Q: What does r²SCAN+U+rVV10 give for monoclinic C2H7MnO8P (P21/c)?
A: The principal EFG component V_zz at the Mn site is -3.25 ×10²¹ V/m², the electric field gradient asymmetry η at the manganese nucleus is 0.15, the Mn quadrupolar coupling magnitude is 26.0 MHz, the highest nuclear quadrupole resonance frequency of manganese is 7.76 MHz, the principal EFG component V_zz at the P site is 2.86 ×10²¹ V/m² and the electric field gradient asymmetry η at the phosphorus nucleus is 0.67.

Q: What does r2SCAN meta-GGA give for triclinic PdZr6N (P-1)?
A: The principal EFG component V_zz at the N site is 1.18 ×10²¹ V/m², the electric field gradient asymmetry η at the nitrogen nucleus is 0.69, the N quadrupolar coupling magnitude is 0.585 MHz and the highest nuclear quadrupole resonance frequency of nitrogen is 0.539 MHz.

Q: What does r2SCAN meta-GGA give for orthorhombic SnZn3Zr2 (Fmmm)?
A: The principal EFG component V_zz at the Sn site is 5.01 ×10²¹ V/m² and the electric field gradient asymmetry η at the tin nucleus is 0.04.

Q: What does r2SCAN meta-GGA give for tetragonal TaRhSr2O6 (I4/m)?
A: The principal EFG component V_zz at the Ta site is 1.94 ×10²¹ V/m², the electric field gradient asymmetry η at the tantalum nucleus is 0.00, the Ta quadrupolar coupling magnitude is 148 MHz and the highest nuclear quadrupole resonance frequency of tantalum is 31.8 MHz.